We ran DFT-r2SCAN on a Zn atom (bonded to 4 O; 3.32 Å from the defect) at interstitial H (charge -1; as H on metal; nearest metals Zn at 1.7 Å, In at 2.0 Å, Ga at 2.7 Å, In at 3.2 Å and In at 3.3 Å) in amorphous In-Ga-Zn oxide (In:Ga:Zn = 2:1:1) (remark: not checked against measurements; a learned potential made the glass; usually not the lowest form at this charge; without the cell's charged background, about 0.2 eV higher per unit of positive charge; with the core hole its sign may differ) and found that its initial-state Zn 1s core-level binding energy shift relative to the Zn average in the defect-free film is 0.14 eV and its initial-state Zn 1s core-level binding energy shift relative to the same atom in the defect-free structure is -0.04 eV. We ran ωB97M-V/SMD//B3LYP-D4 with 12 explicit outer waters plus a DLPNO-CCSD(T) correction found without them on the aqueous equilibrium [Hf(OH)5(H2O)]⁻ ⇌ [Hf(OH)6]²⁻ + H⁺ (remark: the same calculation in ωB97M-V/SMD missed its lab check; the method's mean absolute error on like measurements is 1.9 log units; a structure keeps a stray imaginary mode) and found that its −log₁₀ Ka (T = 25 °C) is 9.9. When the reaction Al(N(CH3)2)2(acac)* → Al(N(CH3)2)(acac)* + N(CH3)2* on Al-terminated RuAl(100) (acac: acetylacetonate) is calculated with optB88-vdW//rev-vdW-DF2 (remark: this method puts whole depositions too far uphill), the surface reaction energy ΔE, each adsorbate in its own cell is 0.04 eV. When 4H-SiC:In (P63mc, [In] = 1.3×10²¹ cm⁻³, 2.78% of C sites) (ordered array of neutral impurities on hexagonal (h) sites, 4 nearest-neighbor Si, pure host's r2SCAN lattice, local symmetry 3m, spin-orbit coupling neglected) is calculated with TASK on r2SCAN geometries (remark: not checked against measurements; another form is close in energy, and other methods may prefer it; one dopant per cell can't show mixed charge states), the number of mobile carriers per dopant in the bands of the host is 0.00. When a single Cu adatom on Cu(100) under 1.5% of biaxial compression is calculated with transition-state theory on RPBE with r2SCAN+rVV10's prefactor (remark: not checked against measurements; the prefactor is assumed, and may be tenfold off), the kex per path, adatom ↔ surface atom (T = 25 °C) is 0.0025 s⁻¹, the kex per path, adatom ↔ surface atom (T = 100 °C) is 2.8 s⁻¹, the kex per path, adatom ↔ surface atom (T = 250 °C) is 8200 s⁻¹ and the kex per path, adatom ↔ surface atom (T = 400 °C) is 690000 s⁻¹. When the isolated neutral K–Hf diatomic system (lowest state found, E(AB) − E(A) − E(B)) is calculated with scalar-relativistic Hartree-Fock (remark: not checked against measurements), the pair interaction energy at an interatomic distance of 0.7 Å is 590.1 eV, the pair interaction energy at an interatomic distance of 0.8 Å is 362.9 eV and the pair interaction energy at an interatomic distance of 0.9 Å is 229.8 eV. When Na on In's site in bixbyite In2O3 [Ia-3] (charge -1, spin 1/2, on the In site with 6 O at a mean 2.18 Å, about C1 symmetry, nucleus: O with 4 In at 2.17 to 2.24 Å, 2.68 Å from the atom with the most spin) is calculated with DD-PBE0 on HSE06 geometries (remark: this charge is never the stable one), the isotropic hyperfine parameter a for ¹⁷O is -5.44 MHz, the ¹⁷O anisotropic HFCC A_aniso (A∥ = A_iso + 2A_aniso) is -12.1 MHz, the eQV_zz/h at the ¹⁷O nucleus is -1.97 MHz and the ∫(ρ↑ − ρ↓) dV over the atom's Voronoi cell is 0.067 electrons. When the isolated neutral Sn–Re diatomic system (lowest electronic state identified) is calculated with scalar-relativistic r2SCAN, the energy of the next electron configuration found above the lowest at 0.4 Å separation is 0.11 eV, the energy of the next electron configuration found above the lowest at 0.45 Å separation is 0.58 eV, the energy of the next electron configuration found above the lowest at 1.3 Å separation is 0.62 eV, the energy of the next electron configuration found above the lowest at 1.4 Å separation is 0.24 eV, the energy of the next electron configuration found above the lowest at 1.5 Å separation is 0.36 eV and the energy of the next electron configuration found above the lowest at 1.6 Å separation is 0.12 eV. When a gallium self-interstitial in GaN (total magnetization (μB): 1 for q = +2, 0 for q = +1) is calculated with HSE06 + one-dimensional multiphonon theory (remark: one vibration describes it poorly; such values missed their lab check badly, and real capture can be far faster), the hole-capture cross section of the +1 charge state at room temperature, direct multiphonon process is 8.3e-23 cm², the hole-capture cross section of the +1 charge state at 150 K, direct multiphonon process is 1.8e-24 cm², the hole-capture cross section of the +1 charge state at 450 K, direct multiphonon process is 1.1e-21 cm², the hole capture coefficient Cp at room temperature by direct multiphonon capture, initial charge state +1 is 8.4e-16 cm³/s and the activation energy of the hole capture cross section near 300 K for charge state +1 is 0.16 eV. When an O atom (bonded to 1 In and 2 Ga at 1.86 to 2.14 Å) in amorphous InGaZnO4 (cooled at 270 K/ps) (defect-free, quenched sample 6) is calculated with HSE06 on r2SCAN geometries (remark: such values missed their lab check; a learned potential made the glass), the ¹⁷O quadrupolar coupling constant C_Q is 4.92 MHz. We ran PBEsol on r2SCAN+rVV10 geometries on a free-standing ZrO2 slab (parent phase: monoclinic P21/c, orientation: (100), cation layers: 6) (4 H2O adsorbed on each surface per 28 Å² cell) (remark: the same calculation in r2SCAN+rVV10 missed its lab check) and found that its specific surface energy (mean of both faces, relative to the crystal and free H2O at 0 K) is -1.0 J/m^2 and its adsorption energy per H2O relative to the bare film (negative if favorable) is -1.115 eV. When gaseous SiH2(NHMe2) (name: (dimethylamine)dihydridosilicon) is calculated with binary-encounter-Bethe (BEB) theory on Hartree-Fock orbitals with an ωB97M-V threshold (remark: not checked against measurements), the total electron ionization cross section at 50 eV is 12.4 Å², the total electron ionization cross section at 70 eV is 12.7 Å², the total electron ionization cross section at 100 eV is 12.0 Å², the total electron ionization cross section at 200 eV is 9.16 Å², the total electron ionization cross section at 500 eV is 5.23 Å² and the total electron ionization cross section at 1000 eV is 3.14 Å².